Formula, Space group, System, Theory, Result
B2NP, R3m, "biaxially strained by +4.5% in the (10-10) plane, cell otherwise fixed", GW (G0W0@HSE06), computed min. direct gap 2.044 eV
Cd2HgSe3, Cc, -0.75% biaxial strain in the (001) plane, HSE06, computed min. direct gap 0.937 eV; E(ε) − E(0) 1.044 meV atom⁻¹; avg. in-plane stress (+ = tension) -0.667 GPa
GaSiCN, P3m1, lattice fixed to that of AlSiCN, sX-LDA, computed min. direct gap 4.048 eV
Ag2HgGeS4, I-42m, "-3% biaxial strain in the (001) plane, other dimensions held", GGA-PBEsol, computed min. direct gap 0.251 eV